{"compound": "the gas-phase reaction Al(iPr)Cl2 → AlCl2 + iPr", "method": "PBE0-D3(BJ)", "remark": "not checked against measurements", "bond dissociation enthalpy at 298 K [kJ/mol]": 288.3, "ΔS of reaction at T = 298 K and p = 1 bar [J/(mol K)]": 179}
{"compound": "gas-phase reaction Ir(MeCp)(C4H6) → Ir(C4H6) + MeCp", "system": "C4H6: butadiene", "method": "a collision-limit estimate on ωB97M(2)//PBE0-D3(BJ)", "remark": "not checked against measurements", "maximum possible log10 k∞ at 200 °C, k∞ in s⁻¹": -40.6, "maximum possible log10 k∞ at 300 °C, k∞ in s⁻¹": -29.9, "maximum possible log10 k∞ at 400 °C, k∞ in s⁻¹": -22.3}
{"compound": "the gas-phase dissociation Se(CF3)⁺ → Se⁺ + CF3", "method": "ωB97M-V//ωB97X-D3(BJ)", "remark": "not checked against measurements", "E_diss at 0 K [eV]": 2.43}
{"compound": "bare m-HfO2(-111) surface", "system": "N atom (bonded to 2 H and C, and to Hf of the surface; donating an H bond to O) of intact adsorbed aniline, adsorbed at an areal density of 0.76/nm²", "method": "r²SCAN+rVV10", "smallest bonded N–H distance [angstrom]": 1.02, "d_max(N–H) [angstrom]": 1.03, "bonded N–C distance [angstrom]": 1.44, "length of the N-Hf bond to the substrate [angstrom]": 2.44, "d(H···O) of the donated H-bond [angstrom]": 2.16, "height along the surface normal, measured from the adsorbate-free slab's topmost heavy atom [angstrom]": 1.1}